DFT results

C1 Li1 [Immm, No. 71], +3% biaxial strain in the (001) plane by HSE06@PBE => theoretical smallest valence-to-conduction band gap at the same k-point 4.819 eV